Computed values

DFT-PBEsol predicts that GaAlBAs3 [P3m1, #156] has an elastic-constant Debye temperature T_D of 401.0 K.

DFT (LDA) predicts that zinc germanium nitride [R-3m, #166] has an elastic-constant Debye temperature T_D of 610.9 K.

DFT-PBEsol predicts that LiC [Immm, #71] has an elastic-constant Debye temperature T_D of 679.8 K.

DFT (r2SCAN) gives LiAuGe [P63/mmc] an elastic-constant Debye temperature T_D of 197.4 K.

DFT-PBEsol gives ScAl2N3 [P3m1, #156] an elastic-constant Debye temperature T_D of 628.7 K.

DFT (r2SCAN) gives HfZrCAs [P4/mmm, #123] an elastic-constant Debye temperature T_D of 452.9 K.

DFT-PBEsol gives BaAlGa [P-6m2] an elastic-constant Debye temperature T_D of 257.4 K.

DFT-PBEsol gives TaMoC2 [P-6m2, #187] an elastic-constant Debye temperature T_D of 613.9 K.

DFT (r2SCAN) predicts that TiHfCO [P4/mmm, #123] has an elastic-constant Debye temperature T_D of 598.9 K.

DFT-PBEsol gives B2 HfRu [Pm-3m] an elastic-constant Debye temperature T_D of 355.9 K.

DFT-PBEsol predicts that nickeline (NiAs) [P63/mmc] (at 8 GPa) has an elastic-constant Debye temperature T_D of 377.3 K.

DFT-PBEsol predicts that NbW3 [P4/mmm, #123] has an elastic-constant Debye temperature T_D of 367.5 K.

DFT-PBEsol gives CoCuIn2 [Fm-3m, #225] an elastic-constant Debye temperature T_D of 267.8 K.

DFT-PBEsol predicts that alpha-MoB2 [P6/mmm] has an elastic-constant Debye temperature T_D of 758.8 K. In experiments on MoB2 (phase not stated), the Debye temperature is 534 K (calorimetric, low-temperature heat capacity).

DFT-PBEsol predicts that SrCd2As2 [C2/m] has an elastic-constant Debye temperature T_D of 250.5 K.

DFT-PBEsol predicts that In2ScN3 [P-3m1, #164] has an elastic-constant Debye temperature T_D of 561.4 K.

DFT (LDA) gives K4CdSb2 [R-3m] an elastic-constant Debye temperature T_D of 142.1 K.

DFT-PBEsol predicts that hexagonal tantalum diboride has an elastic-constant Debye temperature T_D of 656.0 K. In the lab, it shows a Debye temperature of 545 K.

DFT-PBEsol gives InBN2 [P-4m2, #115] an elastic-constant Debye temperature T_D of 648.8 K.

DFT-PBEsol predicts that CsNa3F4 [Pm-3m, #221] has an elastic-constant Debye temperature T_D of 294.0 K.

DFT-PBEsol predicts that GaAlP2 [P-4m2] has an elastic-constant Debye temperature T_D of 471.7 K.

DFT-PBEsol predicts that NbTiCN [P3m1, #156] has an elastic-constant Debye temperature T_D of 761.8 K.

DFT-PBEsol gives CuAlTe2 [I-42d] an elastic-constant Debye temperature T_D of 242.2 K. Experiment gives it a Debye temperature of 303 K (chalcopyrite).

DFT-PBEsol gives α-aluminum hydride an elastic-constant Debye temperature T_D of 893.9 K.